| Crystal | System | Functional | Remark | Highest harmonic vibrational frequency of the defect atoms (host fixed) [cm^-1] | net charge on that Cl (Bader partitioning) [e] |
|---|---|---|---|---|---|
| interstitial Cl in amorphous In2O3 | charge -1, as a chloride ion, with Cl bonded to In at 2.48 Å, In at 2.82 Å | r²SCAN | a learned potential made the glass | 263 | -0.67 |